First-principles data

When the dilute limit of W doping in iridium diboride (space group Pmmn) is calculated with r2SCAN meta-GGA, the Ir-site substitutional solution enthalpy of W is -1.00 eV, the ΔH_sol(W on Ir site) at saturation is 0.27 eV and the misfit volume of substitutional tungsten on the iridium sublattice is 0.4 Å^3.